Calculated properties

HSE06 hybrid DFT gives a neutral Sn monovacancy in SnGe3 (I-42d) (32-atom cell, Ge-rich) (remark: doubtful: it includes the strain energy of another functional's geometry) a ΔEf of 3.2 eV.
PET-OMat-S (machine-learned potential) predicts that a neutral Ge vacancy in GeGa4Se7 (Pc) (48-atom cell, from the pure elements) has a ΔEf of 1.6 eV.
PET-OMat-S (machine-learned potential) predicts that a neutral Rb monovacancy (17-fold site) in Hg19Rb5 (I4/m) (24-atom cell, Rb-rich) has a ΔEf of 1.1 eV.
r2SCAN meta-GGA predicts that a neutral Pd monovacancy (next to 2 Nb, 8 Pd and 2 Zn) in ZnPd6Nb (P4/mmm) (32-atom cell, from the pure elements) has a ΔEf of 1.9 eV.
DFT (PBEsol) gives a neutral Co monovacancy in AlPdCoSc (F-43m) (32-atom cell, from the pure elements) a ΔEf of 0.4 eV.
MACE-MPA-0 (machine-learned potential) predicts that a neutral Zr monovacancy in NbZr2CN2 (I4/mmm) (30-atom cell, from the pure elements) has a ΔEf of 3.7 eV.
HSE06 hybrid DFT gives neutral antisite Mo on the Nb sublattice (next to 6 Nb and 2 W) in MoW3Nb3Ta (R3m) (32-atom cell, from the pure elements) (remark: doubtful: it includes the strain energy of another functional's geometry) a ΔEf of -0.3 eV.
DFT (PBEsol) gives a neutral Al monovacancy in AlGaIn2N4 (Amm2) (32-atom cell, from the pure elements) (remark: doubtful: the cell, or its vacuum, may be too small for this result) a ΔEf of 8.2 eV.
r2SCAN meta-GGA gives a neutral Zr monovacancy (next to 4 Au, 4 In and 4 Zr) in InAu2Zr3 (P4/mmm) (24-atom cell, from the pure elements) (remark: doubtful) a ΔEf of 1.9 eV.
r2SCAN meta-GGA predicts that a neutral In monovacancy in InBaP (P4/nmm) (24-atom cell, from the pure elements) has a ΔEf of 1.7 eV.
r2SCAN meta-GGA predicts that a neutral Cl monovacancy in NiFr2Cl6 (Fm-3m) (36-atom cell, from the pure elements) has a ΔEf of 0.4 eV.
rVV10 gives neutral antisite Ta on the Hf sublattice (next to 3 S and 3 Se) in TaHf2S2Se4 (P3m1) (36-atom cell, from the pure elements) a ΔEf of 1.9 eV.
DFT (PBEsol) predicts that a neutral Br monovacancy in InCsBr2 (C2/c) (32-atom cell, from the pure elements) has a ΔEf of 3.2 eV.
PET-OMat-S (machine-learned potential) gives neutral antisite In on the Ga sublattice (site 3 of 5) in Ga7InSb8 (Pmm2) (32-atom cell, from the pure elements) a ΔEf of 0.1 eV.
r2SCAN+D3(BJ)-ATM predicts that a neutral Ta vacancy (site 3 of 3) in Hf2Ta3Mo3C8 (P1) (32-atom cell, from the pure elements) has a ΔEf of 4.3 eV.
PET-OMAD-S (machine-learned potential) gives a neutral Ge monovacancy (next to 5 Ge, 2 Nb and 3 Ti) in Nb2TiGe6 (C222) (36-atom cell, from the pure elements) a ΔEf of 1.6 eV.
r2SCAN+D3(BJ) gives a neutral interstitial F atom in GaB4P5 (Imm2) (30-atom cell, from the pure elements) a ΔEf of 0.7 eV.
r2SCAN meta-GGA predicts that a neutral Xe interstitial in Cs2MgFeC6N6 (Fm-3m) (32-atom cell, from the pure elements) (remark: doubtful: it includes the strain energy of another functional's geometry) has a ΔEf of 3.4 eV.
HSE06 hybrid DFT predicts that the neutral La self-interstitial in Cu3La4S4O4 (Fmm2) (30-atom cell, from the pure elements) (remark: doubtful: it includes the strain energy of another functional's geometry) has a ΔEf of -2.0 eV.
HSE06 hybrid DFT gives a neutral Ga monovacancy in GaCuCl2I2 (P1) (36-atom cell, from the pure elements) (remark: doubtful: it includes the strain energy of another functional's geometry) a ΔEf of 4.6 eV.
PET-MAD-S 1.6 (machine-learned potential) predicts that neutral antisite Y on the Sn sublattice (12-fold site) in Sn3Y2Sb (I41/amd) (24-atom cell, from the pure elements) has a ΔEf of 0.7 eV.
HSE06 hybrid DFT predicts that a neutral La monovacancy in Bi2Sc2La2P (I4/mmm) (35-atom cell, from the pure elements) (remark: doubtful: it includes the strain energy of another functional's geometry) has a ΔEf of 2.0 eV.
DFT (PBEsol) predicts that a neutral S vacancy (site 2 of 6) in Mg3Pb5S8 (Amm2) (32-atom cell, from the pure elements) has a ΔEf of 2.7 eV.
r2SCAN meta-GGA predicts that neutral antisite Sb on the In sublattice (site 3 of 6) in In6P2As3Sb (P3m1) (36-atom cell, from the pure elements) (remark: doubtful) has a ΔEf of 0.4 eV.
SevenNet-l3i5 (machine-learned potential) predicts that a neutral Ni vacancy in Rh7Ni (Fm-3m) (32-atom cell, Ni-rich) has a ΔEf of 1.1 eV.
optPBE-vdW predicts that a neutral Al monovacancy (next to 4 Co, 3 Cu and 1 Ru) in Al4CuCo2Ru (R-3m) (32-atom cell, from the pure elements) has a ΔEf of 2.3 eV.
DFT (PBEsol) predicts that a neutral interstitial O atom in NbTi4ZrN6 (P3m1) (48-atom cell, from the pure elements) has a ΔEf of 1.4 eV.
HSE06 hybrid DFT gives a neutral In monovacancy (site 5 of 6) in GaIn6Te4Se3 (Cm) (42-atom cell, from the pure elements) (remark: doubtful: it includes the strain energy of another functional's geometry) a ΔEf of 0.2 eV.
r2SCAN meta-GGA predicts that neutral antisite Ga on the Mn sublattice in Ga2MnTa (P4/mmm) (32-atom cell, from the pure elements) has a ΔEf of 0.3 eV.
PET-MAD-S 1.6 (machine-learned potential) predicts that neutral antisite La on the Zr sublattice in Ir2Zr2La (I4/mmm) (25-atom cell, from the pure elements) has a ΔEf of 1.1 eV.
SevenNet-0 (machine-learned potential) gives neutral antisite In on the Zr sublattice in In6Zr (Fm-3m) (28-atom cell, In-rich) a ΔEf of 0.8 eV.
HSE06 hybrid DFT gives a neutral N monovacancy (next to 3 Hf, 1 Nb and 2 Ti) in NbTiHf2N4 (I-4m2) (32-atom cell, from the pure elements) (remark: doubtful: it includes the strain energy of another functional's geometry) a ΔEf of 2.6 eV.